{"formula": "PbF3", "sg": "R-3", "xc": "HSE06+D3", "calculated E_g^dir [eV]": 4.29, "calculated band gap with SOC [eV]": 3.82, "theoretical density [g/cm^3]": 6.09, "E_hull (compound itself excluded from the hull) [meV/atom]": 18}
{"formula": "KSrCaYTe4", "sg": "Imma", "xc": "HSE06 hybrid DFT", "calculated E_g^dir [eV]": 2.15, "calculated band gap with SOC [eV]": 1.87}
{"formula": "Cs2Sn2O3", "sg": "R-3m", "xc": "HSE06 hybrid DFT", "calculated E_g^dir [eV]": 1.69, "calculated band gap with SOC [eV]": 1.61}
{"formula": "KPrSe2", "sg": "R-3m", "xc": "HSE06 hybrid DFT", "remark": "4f levels left out", "calculated E_g^dir [eV]": 3.25, "calculated band gap with SOC [eV]": 2.49}
{"formula": "GaZrF7", "sg": "P2_1", "xc": "HSE06 hybrid DFT", "calculated E_g^dir [eV]": 8.32}
{"formula": "AgMgZnAlTe4", "sg": "Pc", "xc": "HSE06 hybrid DFT", "calculated E_g^dir [eV]": 2.52, "calculated band gap with SOC [eV]": 2.27}
{"formula": "HfPdGe", "sg": "F-43m", "xc": "r2SCAN meta-GGA", "calculated E_g^dir [eV]": 1.77}
{"formula": "Si3(BO3)4", "sg": "I-43d", "xc": "HSE06 hybrid DFT", "calculated E_g^dir [eV]": 8.07}
{"formula": "Sr5Nb2O10", "sg": "P1", "xc": "HSE06 hybrid DFT", "calculated E_g^dir [eV]": 4.45}
{"formula": "SrCaO2", "sg": "I-42d", "xc": "HSE06 hybrid DFT", "calculated E_g^dir [eV]": 4.10}
{"formula": "ZnBeTe2", "sg": "Pna2_1", "xc": "HSE06 hybrid DFT", "calculated E_g^dir [eV]": 2.78, "calculated band gap with SOC [eV]": 2.46}
{"formula": "K2H(NH2)", "sg": "Pnna", "xc": "HSE06 hybrid DFT", "calculated E_g^dir [eV]": 3.94, "theoretical density [g/cm^3]": 1.55, "E_hull (compound itself excluded from the hull) [meV/atom]": 32}